La-substituted wurtzite AlN (16.7% cation-site substitution) ((0001) film, +1% epitaxial strain, one Al40La8N48 SQS supercell) was studied in HSE06 on r²SCAN+rVV10 geometries (remark: this method missed its lab check), where its calculated band gap (counting any defect levels) equals 3.60 eV.
Sc-substituted wurtzite AlN (25% cation-site substitution) ((0001)-oriented film at -1% epitaxial strain, biaxial, one Al36Sc12N48 special quasirandom structure, uniform switching through the hexagonal layered (h-BN-type) phase) was studied in HSE06 on r²SCAN+rVV10 geometries, where its calculated band gap (at the transition state) equals 2.81 eV.
Within DD-PBE0 on r²SCAN+rVV10 geometries, rutile TiO2 ((001) film strained 25% of the way to the lattice of IrO2, space group P42/mnm) (remark: not checked against measurements) is found to have a calculated band gap of 3.00 eV.
ZrO2, tetragonal, S.G. P42/nmc, cation sites 12.5% La and 12.5% Nb (stress-free, Zr24La4Nb4O64 SQS supercell, one configuration) was studied in r2SCAN meta-GGA (remark: not checked against measurements), where its calculated band gap (counting any defect levels) equals 3.70 eV.
lanthanum-doped wurtzite AlN (8.33% of cation sites) with dopants only in alternate basal planes (σ = 0, Al44La4N48 supercell) was studied in HSE06 hybrid DFT (remark: this method missed its lab check), where its calculated band gap (counting any defect levels) equals 4.04 eV.
a 180° ferroelectric domain wall lying in the (10-10) plane of wurtzite MgTe (zigzag-oriented inversion boundary, IDB* structure) was studied in HSE06 on r²SCAN+rVV10 geometries (remark: not checked against measurements; small changes of the gap are unreliable), where its calculated band gap (of a single domain, on the supercell's k-mesh) equals 3.32 eV, its calculated band gap (with the walls, on the supercell's k-mesh) equals 3.28 eV, its E_VBM − E_VBM(single domain) equals 0.06 eV and its CBM relative to the single-domain CBM equals 0.02 eV.
tetragonal HfO2 (P42/nmc) whose cation sites are 6.25% Gd and 6.25% Sc and whose O sites are 3.12% vacant for charge compensation (stress-free, Hf28Gd2Sc2O62 SQS supercell, one configuration) was studied in HSE06 on r²SCAN+rVV10 geometries (remark: not checked against measurements; the tetragonal cell is distorted, and is tetragonal only on average; 4f levels left out), where its calculated band gap (counting any defect levels) equals 5.90 eV.
a 5-layer stack of BN in Ab Bc Cb Ac Ca stacking (sites lettered from the bottom, anions in capitals) was studied in HSE06 on r²SCAN+rVV10 geometries (remark: not checked against measurements), where its calculated band gap equals 5.47 eV.
monoclinic HfO2, space group P21/c, doped with gadolinium (12.5% of cation sites) and containing 3.12% compensating oxygen vacancies (stress-free, Hf28Gd4O62 SQS supercell, one configuration) was studied in HSE06 hybrid DFT (remark: not checked against measurements; 4f levels left out), where its calculated band gap (counting any defect levels) equals 5.34 eV.
Within HSE06 on r²SCAN+rVV10 geometries, antipolar orthorhombic ZrO2 (space group Pbca) in which gadolinium and cerium substitute for 6.25% and 3.12% of the cations, respectively, and 1.56% of the oxygen sites are left empty to compensate (stress-free, Zr29Gd2CeO63 SQS supercell, one configuration) (remark: not checked against measurements; 4f levels left out) is found to have a calculated band gap (counting any defect levels) of 3.90 eV.
Within HSE06 hybrid DFT, P21/c ZrO2 co-doped with 6.25% Al and 6.25% Ga on the cation sublattice, charge-compensated by vacancies on 3.12% of O sites (stress-free, Zr28Al2Ga2O62 SQS supercell, one configuration) (remark: not checked against measurements) is found to have a calculated band gap (counting any defect levels) of 5.32 eV.
Within HSE06 hybrid DFT, Gd–Sc co-doped polar o-phase Hf0.5Zr0.5O2 (Pca2_1) with Gd on 6.25% and Sc on 6.25% of cation sites, compensated by vacancies on 3.12% of O sites (stress-free, Hf14Zr14Gd2Sc2O62 SQS supercell, one configuration) (remark: not checked against measurements; the polar phase is strongly distorted; 4f levels left out) is found to have a calculated band gap (counting any defect levels) of 5.47 eV.
Within HSE06 on r²SCAN+rVV10 geometries, ZrO2 in the antipolar Pbca structure with a cation-site Ge doping level of 6.25% (+2% biaxial strain relative to the polar phase's (001) plane, lowest-energy orientation for this phase, one Zr30Ge2O64 SQS cell) (remark: not checked against measurements) is found to have a calculated band gap (counting any defect levels) of 4.74 eV.
Within HSE06 hybrid DFT, Ti-substituted Pca2₁ HfO2, 6.25% of cation sites (stress-free, Hf30Ti2O64 SQS supercell, one configuration) (remark: not checked against measurements) is found to have a calculated band gap (counting any defect levels) of 4.77 eV.
the layered hexagonal polymorph of Al0.67Sc0.33N (kept unbuckled) with beryllium on 6.25% of the metal sites and 2.08% of the nitrogen sites vacant for charge balance (stress-free, Al29Sc16Be3N47 SQS supercell, one configuration) was studied in HSE06 on r²SCAN+rVV10 geometries (remark: this method missed its lab check), where its calculated band gap (counting any defect levels) equals 1.72 eV.
polar orthorhombic (Pca21) ZrO2 with La on 6.25% of the cation sites and compensating vacancies on 1.56% of the O sites, with the dopants filling adjacent cation planes in turn, normal to the polar phase's b axis (stress-free, Zr30La2O63 cell) was studied in DFT (PBEsol) (remark: not checked against measurements), where its calculated band gap (counting any defect levels) equals 3.42 eV.